First-principles data

CuAl₂(SeO₃)₄ [#14] by r²SCAN+rVV10 => out-of-plane distance between a layer's outermost nuclei 5.43 Å, center-to-center distance between adjacent layers in the bulk 7.51 Å, shortest interlayer contact 2.95 Å
InS [#194] by r²SCAN+rVV10 => out-of-plane distance between a layer's outermost nuclei 5.15 Å, monolayer strain on release from the crystal -0.3 %, center-to-center distance between adjacent layers in the bulk 8.15 Å, shortest interlayer contact 3.76 Å
PdSe₂ [#166] by r²SCAN+rVV10 => out-of-plane distance between a layer's outermost nuclei 2.67 Å, center-to-center distance between adjacent layers in the bulk 5.28 Å, shortest interlayer contact 3.40 Å
Ag2Te [P4212] by r²SCAN+rVV10 => out-of-plane distance between a layer's outermost nuclei 3.63 Å, monolayer strain on release from the crystal -1.8 %, center-to-center distance between adjacent layers in the bulk 4.76 Å, shortest interlayer contact 3.63 Å
Nb(HPO3)2 [P-1] by r²SCAN+rVV10 => out-of-plane distance between a layer's outermost nuclei 6.05 Å, center-to-center distance between adjacent layers in the bulk 5.51 Å, shortest interlayer contact 2.59 Å
ZnSn₄Sb₅ [#160] by r²SCAN+rVV10 => out-of-plane distance between a layer's outermost nuclei 17.25 Å, monolayer strain on release from the crystal 0.0 %, center-to-center distance between adjacent layers in the bulk 20.85 Å, shortest interlayer contact 3.36 Å
SiP₂S₆ [#146] by r²SCAN+rVV10 => out-of-plane distance between a layer's outermost nuclei 3.09 Å, monolayer strain on release from the crystal 0.2 %, center-to-center distance between adjacent layers in the bulk 6.32 Å, shortest interlayer contact 3.71 Å
KN₂SO₂F₅ [#11] by r²SCAN+rVV10 => out-of-plane distance between a layer's outermost nuclei 9.87 Å, center-to-center distance between adjacent layers in the bulk 10.33 Å, shortest interlayer contact 2.83 Å
NiO₂ [#166] by r²SCAN+U+rVV10 => out-of-plane distance between a layer's outermost nuclei 1.89 Å, monolayer strain on release from the crystal -0.2 %, center-to-center distance between adjacent layers in the bulk 4.39 Å, shortest interlayer contact 2.97 Å
GaSe [#186] by r²SCAN+rVV10 => out-of-plane distance between a layer's outermost nuclei 4.75 Å, monolayer strain on release from the crystal 0.0 %, center-to-center distance between adjacent layers in the bulk 8.04 Å, shortest interlayer contact 3.94 Å
EuO(NO₃) [#39] by r²SCAN+rVV10 => out-of-plane distance between a layer's outermost nuclei 8.88 Å, center-to-center distance between adjacent layers in the bulk 9.53 Å, shortest interlayer contact 2.83 Å
MnAlTe₄ [#10] by r²SCAN+rVV10 => out-of-plane distance between a layer's outermost nuclei 3.36 Å, center-to-center distance between adjacent layers in the bulk 6.02 Å, shortest interlayer contact 3.68 Å
SrFeB [P4/nmm] by r²SCAN+rVV10 => out-of-plane distance between a layer's outermost nuclei 4.94 Å, monolayer strain on release from the crystal 0.0 %, center-to-center distance between adjacent layers in the bulk 8.76 Å, shortest interlayer contact 4.53 Å
UIClF [R3m] by r²SCAN+rVV10 => out-of-plane distance between a layer's outermost nuclei 3.94 Å, monolayer strain on release from the crystal 0.0 %, center-to-center distance between adjacent layers in the bulk 7.06 Å, shortest interlayer contact 3.96 Å
Tl₂CN₂ [#2] by r²SCAN+rVV10 => out-of-plane distance between a layer's outermost nuclei 3.85 Å, center-to-center distance between adjacent layers in the bulk 5.52 Å, shortest interlayer contact 3.41 Å
GeSi2As3 [C2/m] by r²SCAN+rVV10 => out-of-plane distance between a layer's outermost nuclei 4.76 Å, center-to-center distance between adjacent layers in the bulk 6.92 Å, shortest interlayer contact 3.66 Å